Computed values

## TlNiAsO4 [R-3]
r2SCAN+U results
net magnetic moment: 0.0 μB/atom

## SrMoO4 [P21/c]
r2SCAN results
electron density of states mass: 10 m_e
effective density of conduction states at 300 K: 7.9e+20 per cm³
distance to the next conduction band: 0.00 eV
hole mass: 10 m_e
hole density of states mass: 14 m_e
effective density of valence states at 300 K: 1.4e+21 per cm³

## Y3AuGe3 [C2/m]
r2SCAN results
interband ε2 (0.5 eV): 64
interband ε2 (0.75 eV): 49
interband ε2 (1 eV): 26
interband ε2 (1.25 eV): 17
interband ε2 (1.5 eV): 16
interband ε2 (2 eV): 17

## double perovskite Ca$_2$NaIO$_6$
r2SCAN results
electrons per atom (filled shells, I 5p): 1.4
band centre from the valence band top (filled shells, I 5p): -5.59 eV
electrons per atom (filled shells, O 2p): 5.1
band centre from the valence band top (filled shells, O 2p): -1.86 eV

## Nb$_8$Hf [C2/m]
r2SCAN results
field gradient Vzz (Hf): -4.06 ×10²¹ V/m²
field gradient's asymmetry (Hf): 0.82
quadrupole coupling size (Hf): 331 MHz
highest NQR line (Hf): 65.9 MHz

## C$_{20}$H$_{12}$MnN$_2$O$_4$ [C2/c]
r2SCAN+rVV10 results
energy above hull: 189 meV/atom
cohesive energy: 5.54 eV/atom
density: 1.66 g/cm³

## Cr$_3$Nb$_2$Si [R$\bar{3}$m]
r2SCAN results
interband ε2 (0.5 eV): 79
interband ε2 (0.75 eV): 56
interband ε2 (1 eV): 55
interband ε2 (1.25 eV): 48
interband ε2 (1.5 eV): 41
interband ε2 (2 eV): 30

## AuCuCa$_4$N$_2$ [Amm2]
r2SCAN results
states at Fermi level with spin-orbit coupling: 0.08 per eV per atom